CrSb2 (Pnnm): theory against experiment

### Density
| source | value | notes |
|---|---|---|
| GGA-PBEsol | 7.65 g/cm³ | calculated |
| GGA-PBE | 7.1 g/cm³ | calculated |
| r2SCAN+rVV10 | 7.09 g/cm³ | calculated |
| r²SCAN | 6.98 g/cm³ | calculated |
| experiment | 7.24 g/cm³ | loellingite |
| experiment | 7.25 g/cm³ | loellingite, 80 K |